Computed values

| Formula | System | Method | Remark | Shortest bond from adsorbate N to surface Hf [Å] | Shortest bond from adsorbate N to surface O [Å] |
|---|---|---|---|---|---|
| atomic N adsorbed on fluorinated monoclinic HfO2(001), with 7.6 bridging F per nm² | surface concentration 0.95E14 cm-2 | r2SCAN+rVV10 | one of several forms of this termination; the surface is metastable, as it has a lower form; a bond of the surface opens | 2.08 | 1.30 |